Simulation summary

Task: estimate the r2SCAN shifted to the HSE06 gap result for Tl2PbRh2O6 (C2/m).
Answer: zero-frequency electronic refractive index 2.89, electronic part of the relative permittivity (εel) 8.35, 589 nm refractive index 3.93, Δn(λ → ∞) 0.555, optical anisotropy Δn (589 nm) 1.704 and direct optical absorption onset E_onset at 1 μm⁻¹ 1.97 eV

Q: What does r2SCAN+rVV10 shifted to the HSE06 gap give for CsK2TlCl4 (P2/m)?
A: The zero-frequency electronic refractive index is 1.69, the electronic part of the relative permittivity (εel) is 2.86, the 589 nm refractive index is 1.72, the Δn(λ → ∞) is 0.013, the optical anisotropy Δn (589 nm) is 0.015 and the Abbe number is 32.

Task: estimate the r2SCAN+rVV10 shifted to the HSE06 gap result for Rb2HfBr2Cl4 (I4/mmm).
Answer: zero-frequency electronic refractive index 1.80, electronic part of the relative permittivity (εel) 3.23, 589 nm refractive index 1.84, Δn(λ → ∞) 0.036, optical anisotropy Δn (589 nm) 0.043 and Abbe number 29

Task: estimate the r2SCAN+rVV10 shifted to the HSE06 gap result for C10H12N4O5S2Zn (C2/c).
Answer: zero-frequency electronic refractive index 1.76, electronic part of the relative permittivity (εel) 3.10, 589 nm refractive index 1.80, Δn(λ → ∞) 0.205, optical anisotropy Δn (589 nm) 0.231 and Abbe number 28

Task: estimate the r2SCAN shifted to the HSE06 gap result for Ca2Cu(PO4)2 (C2/m).
Answer: zero-frequency electronic refractive index 1.65, electronic part of the relative permittivity (εel) 2.73, 589 nm refractive index 1.67, Δn(λ → ∞) 0.071, optical anisotropy Δn (589 nm) 0.088 and Abbe number 43

Task: estimate the r2SCAN+rVV10 shifted to the HSE06 gap result for C15H11BrF3NO2S (P2_1).
Answer: zero-frequency electronic refractive index 1.72, electronic part of the relative permittivity (εel) 2.97, 589 nm refractive index 1.76, Δn(λ → ∞) 0.159, optical anisotropy Δn (589 nm) 0.180 and Abbe number 27

Q: What does r2SCAN+rVV10 shifted to the HSE06 gap give for C4H6N6O5 (P2_1)?
A: The zero-frequency electronic refractive index is 1.76, the electronic part of the relative permittivity (εel) is 3.09, the 589 nm refractive index is 1.82, the Δn(λ → ∞) is 0.211, the optical anisotropy Δn (589 nm) is 0.290 and the Abbe number is 13.

Q: What does r2SCAN shifted to the HSE06 gap give for LaVSe3 (Pnma)?
A: The zero-frequency electronic refractive index is 3.46, the electronic part of the relative permittivity (εel) is 12.0, the 589 nm refractive index is 3.51, the Δn(λ → ∞) is 0.210, the optical anisotropy Δn (589 nm) is 0.391 and the direct optical absorption onset E_onset at 1 μm⁻¹ is 0.85 eV.

Q: What does r2SCAN+rVV10 shifted to the HSE06 gap give for TlPdCl6 (C2/m)?
A: The zero-frequency electronic refractive index is 2.62, the electronic part of the relative permittivity (εel) is 6.87, the 589 nm refractive index is 3.57, the Δn(λ → ∞) is 0.585, the optical anisotropy Δn (589 nm) is 2.239 and the direct optical absorption onset E_onset at 1 μm⁻¹ is 1.21 eV.

Task: estimate the r2SCAN+rVV10 shifted to the HSE06 gap result for BaLa2Te4 (Pnma).
Answer: zero-frequency electronic refractive index 2.78, electronic part of the relative permittivity (εel) 7.74, 589 nm refractive index 3.31, Δn(λ → ∞) 0.024, optical anisotropy Δn (589 nm) 0.147 and direct optical absorption onset E_onset at 1 μm⁻¹ 2.05 eV

Task: estimate the r2SCAN shifted to the HSE06 gap result for NaLi2PS4 (I-42m).
Answer: zero-frequency electronic refractive index 2.05, electronic part of the relative permittivity (εel) 4.22, 589 nm refractive index 2.12, Δn(λ → ∞) 0.031, optical anisotropy Δn (589 nm) 0.034 and Abbe number 23

Task: estimate the r2SCAN shifted to the HSE06 gap result for pyrochlore Lu2Ti2O7.
Answer: zero-frequency electronic refractive index 2.21, electronic part of the relative permittivity (εel) 4.88, 589 nm refractive index 2.28, Abbe number 25, direct optical absorption onset E_onset at 1 μm⁻¹ 4.47 eV and theoretical absorption onset relative to the band gap 0.15 eV